Calculated properties

Crystal & Space group & System & Method & Computed energy gap [eV] & measured \\
\hline
ZrSeTe & - & free-standing 2D crystal, bilayer, one layer rotated by 180°, Te directly above Zr & HSEsol & 0.56 & - \\
C15 MgZn2 & - & - & r²SCAN & 0.00 & MgZn2 (P63/mmc): band gap = 0 eV (metallic, no gap) \\
TaS2 & - & sheet & r²SCAN & 0.00 & - \\
ordered GaP0.5Sb0.5 & P-4m2, No. 115 & - & PBE+D3(BJ) & 0.18 & - \\
ZrNBr & - & sheet, two layers, turned 180°, Br over N & HSE06 & 2.53 & - \\
Mg2TeSe & P4/nmm & 2 + 2 superlattice & HSE06@PBE & 1.63 & - \\
LiAgF & C2/m, No. 12 & superlattice, 2/2 stacking & PBEsol & 0.00 & - \\
TlGaSeTe & - & free-standing 2D crystal, bilayer, one layer rotated by 180°, Te directly above Se & LDA & 0.00 & - \\
ordered LiBr0.5Cl0.5 & R-3m, No. 166 & superlattice, 1/1 stacking & HSEsol & 6.07 & - \\
AlInB2N4 & P3m1 & 1 + 1 superlattice & HSE06@PBE & 2.07 & - \\
InAlGaN3 & Pmm2 & 1 + 1 superlattice & PBEsol & 0.99 & - \\
millerite-type NiSe & - & - & r²SCAN & 0.00 & - \\
NbS2 & - & free-standing 2D crystal, two monolayers in the same orientation, sulfur above niobium & PBEsol & 0.00 & - \\
Mn3Fe3SnGe & P3m1, No. 156 & superlattice, 2/2 stacking & LDA & 0.00 & - \\
SnS2 & - & free-standing 2D crystal, bilayer, one layer rotated by 180°, S over deeper-lying S & HSE06 & 2.25 & - \\
ordered Zr0.5Ti0.5 & P-3m1, No. 164 & superlattice, 4/4 stacking & SCAN & 0.00 & - \\